Computed values

Formula & System & Method & Remark & Result \\
\hline
bare Ru(0001) & reaction Hf(NEtMe)4 → C12H31HfN4* + H* (by C-H scission; Hf(NEtMe)4 = tetrakis(ethylmethylamido)hafnium) at a full inhibitor layer of pyridine (bound by pyridine → pyridine*; 2.5 per nm²), 1.57 nm² cell, gas at 10 Pa & transition-state theory on optB88-vdW//r²SCAN+rVV10 & not checked against measurements; the inhibitors move aside, over an unknown barrier; with estimated vibrations & Arrhenius activation energy of the reaction from the adsorbed state (250 °C) 0.27 eV; log10 of the rate constant of the reaction from the adsorbed state in s⁻¹ (250 °C) 7.1; log10 of the reverse rate constant in s⁻¹ (250 °C) 8.7; log10 of the reaction probability per collision (250 °C) -7.2 \\
W (110), bare & reaction SiH2(NEt2)2 → SiH(NEt2)2* + H* (SiH2(NEt2)2 = bis(diethylamino)silane) at a full inhibitor layer of butanethiol (bound by BuSH → C4H9* + S* + ½ H2; 2.7 per nm²), 1.48 nm² cell, gas at 10 Pa & transition-state theory on optB88-vdW//r²SCAN+rVV10 & not checked against measurements; from a constrained structure, not a true saddle; the inhibitors move aside, over an unknown barrier; the top may be a constrained point on the way into the layer; with estimated vibrations & Arrhenius activation energy of the reaction from the adsorbed state (250 °C) 1.13 eV; log10 of the rate constant of the reaction from the adsorbed state in s⁻¹ (250 °C) 1.1; log10 of the reverse rate constant in s⁻¹ (250 °C) 3.6; log10 of the reaction probability per collision (250 °C) -7.8 \\
OH-terminated amorphous Ta$_{2}$O$_{5}$ (4.7 OH nm⁻²) & reaction O-H* + Ru(tmm)(CO)3 → O-Ru(CO)3(tmm·H)* (Ru(tmm)(CO)3 = tricarbonyl(trimethylenemethane)ruthenium) at a full inhibitor layer of acetylacetone (enol) (bound by Hacac + OH* → C5H7O2* + H2O; 3.1 per nm²), less one molecule per cell,, 1.27 nm² cell, gas at 10 Pa & transition-state theory on optB88-vdW//r²SCAN+rVV10 & not checked against measurements; one patch of a glass that a learned potential made; the slab has a lower form; with estimated vibrations & Arrhenius activation energy of the reaction from the adsorbed state (250 °C) 1.10 eV; log10 of the rate constant of the reaction from the adsorbed state in s⁻¹ (250 °C) 1.5; log10 of the reverse rate constant in s⁻¹ (250 °C) 5.4; log10 of the forward rate per site in s⁻¹, ignoring the reverse reaction (250 °C) -2.6 \\
non-crystalline HfO$_{2}$ with an areal fluorine density of 6.7 atoms nm⁻² & reaction F* + BuSH → SBu* + HF (BuSH = butanethiol), 1.19 nm² cell, gas at 10 Pa & transition-state theory on optB88-vdW//r²SCAN+rVV10 & r2SCAN+rVV10 missed its lab check on sticking probabilities; includes a rearrangement of the surface; one patch of a glass that a learned potential made; the slab has a lower form & Arrhenius activation energy of the reaction from the adsorbed state (250 °C) 1.58 eV; log10 of the rate constant of the reaction from the adsorbed state in s⁻¹ (250 °C) -2.5 \\
amorphous Si3N4 with 4.3 NH2 and 4.3 NH per nm² & reaction N-H* + MoO2(acac)2 → N-MoO2(acac)* + Hacac (MoO2(acac)2 = bis(acetylacetonato)dioxomolybdenum) at a full inhibitor layer of acetylacetone (enol) (bound by Hacac + NH2* → C5H7O2* + NH3; 3.4 per nm²), 1.16 nm² cell, gas at 10 Pa & transition-state theory on r²SCAN+rVV10 & not checked against measurements; crowded by its periodic images; from a constrained structure, not a true saddle; its edge-sharing tetrahedra may be unusually reactive; one patch of a glass that a learned potential made; the slab has a lower form; with estimated vibrations & Arrhenius activation energy of the reaction from the adsorbed state (250 °C) 4.51 eV; log10 of the prefactor of the reaction from the adsorbed state in s⁻¹ (250 °C) 11.7; log10 of the rate constant of the reaction from the adsorbed state in s⁻¹ (250 °C) -31.8 \\
clean TiN(100) & reaction Ru(dmbd)(CO)3 → Ru(dmbd)(CO)2* + CO* (Ru(dmbd)(CO)3 = tricarbonyl(2,3-dimethylbutadiene)ruthenium) at a full inhibitor layer of butylphosphonic acid (bound by BuPO3H2 → PC4H10O3* + ½ H2; 5.6 per nm²), less one molecule per cell,, 1.78 nm² cell, gas at 10 Pa & transition-state theory on rev-vdW-DF2//r²SCAN+rVV10 & not checked against measurements; from a constrained structure, not a true saddle; its electronic state is in doubt; with estimated vibrations & Arrhenius activation energy of the reaction from the adsorbed state (250 °C) 4.82 eV; log10 of the rate constant of the reaction from the adsorbed state in s⁻¹ (250 °C) -34.6 \\
OH-terminated amorphous Al$_{2}$O$_{3}$ (7.2 OH nm⁻²) & reaction O-H* + Ru(EtCp)2 → O-Ru(EtCp)* + EtCpH (Ru(EtCp)2 = bis(ethylcyclopentadienyl)ruthenium) at a full inhibitor layer of bis(dimethylamino)dimethylsilane (bound by SiMe2(NMe2)2 + H* → SiC4H12N* + C2H7N; 1.8 per nm²), less one molecule per cell,, 1.11 nm² cell, gas at 10 Pa & transition-state theory on ωB97M-V//r²SCAN+rVV10 & not checked against measurements; an unconfirmed saddle; one patch of a glass that a learned potential made; the slab has a lower form; with estimated vibrations & Arrhenius activation energy of the reaction from the adsorbed state (250 °C) 2.12 eV; log10 of the rate constant of the reaction from the adsorbed state in s⁻¹ (250 °C) -8.4; log10 of the reverse rate constant in s⁻¹ (250 °C) 10.8; log10 of the reaction probability per collision (250 °C) -15.1 \\
Cu (111), bare & reaction [C8H17S]* + HfCl4 → Cl* + [C8H17S]HfCl3 at a full inhibitor layer of 1-octanethiol (bound by OctSH → C8H17S* + ½ H2; 6.1 per nm²), less one molecule per cell,, 1.48 nm² cell, gas at 10 Pa & transition-state theory on rev-vdW-DF2//r²SCAN+rVV10 & not checked against measurements; from a constrained structure, not a true saddle; the products lie above the transition state; the top may be a constrained point on the way into the layer; with estimated vibrations & Arrhenius activation energy of the reaction from the adsorbed state (250 °C) 1.61 eV; log10 of the rate constant of the reaction from the adsorbed state in s⁻¹ (250 °C) -3.5; log10 of the reaction probability per collision (250 °C) -16.1 \\
OH-terminated amorphous SiO$_{2}$ (4.1 OH nm⁻²) & reaction O-H* + MoCl5 → O-MoCl4* + HCl at a full inhibitor layer of tris(dimethylamino)(methyl)silane (bound by SiMe(NMe2)3 + H* → SiC5H15N2* + C2H7N; 1.4 per nm²), less one molecule per cell,, 1.45 nm² cell, gas at 10 Pa & transition-state theory on HSE06-D3(BJ)//r²SCAN+rVV10 & not checked against measurements; one patch of a glass that a learned potential made; the slab has a lower form; with estimated vibrations & Arrhenius activation energy of the reaction from the adsorbed state (400 °C) 0.77 eV; log10 of the rate constant of the reaction from the adsorbed state in s⁻¹ (400 °C) 7.4; log10 of the reverse rate constant in s⁻¹ (400 °C) 9.0; Arrhenius activation energy of desorption of the gaseous product (400 °C) 0.24 eV; log10 of the rate constant of desorption of the gaseous product in s⁻¹ (400 °C) 12.5; log10 of the reaction probability per collision (400 °C) -1.3 \\
OH-terminated amorphous TiO$_{2}$ (4.1 OH nm⁻²) & reaction O-H* + Ru(EtCp)2 → O-Ru(EtCp)* + EtCpH (Ru(EtCp)2 = bis(ethylcyclopentadienyl)ruthenium) at a full inhibitor layer of pyridine (bound by pyridine + H* → C5H6N*; 1.4 per nm²), less one molecule per cell,, 1.46 nm² cell, gas at 10 Pa & transition-state theory on optB88-vdW//r²SCAN+rVV10 & not checked against measurements; one patch of a glass that a learned potential made; with estimated vibrations & Arrhenius activation energy of the reaction from the adsorbed state (250 °C) 1.57 eV; log10 of the rate constant of the reaction from the adsorbed state in s⁻¹ (250 °C) -2.2; log10 of the reverse rate constant in s⁻¹ (250 °C) 7.3; Arrhenius activation energy of desorption of the gaseous product (250 °C) 0.98 eV; log10 of the rate constant of desorption of the gaseous product in s⁻¹ (250 °C) 8.8; log10 of the reaction probability per collision (250 °C) -10.5 \\
Cu$_{2}$O(100) with a bridging OH density of 5.6 nm⁻², as a model of the native oxide on Cu & reaction O-H* + HfCp2Cl2 → O-Hf(C5H5)2Cl* + HCl (HfCp2Cl2 = dichlorobis(cyclopentadienyl)hafnium), 1.43 nm² cell, gas at 10 Pa & transition-state theory on r²SCAN+rVV10 & this method missed its lab check on sticking probabilities & Arrhenius activation energy of the reaction from the adsorbed state (250 °C) 0.50 eV; log10 of the prefactor of the reaction from the adsorbed state in s⁻¹ (250 °C) 12.8; log10 of the rate constant of the reaction from the adsorbed state in s⁻¹ (250 °C) 8.0; log10 of the reverse rate constant in s⁻¹ (250 °C) 11.0; log10 of the reaction probability per collision (250 °C) -0.1 \\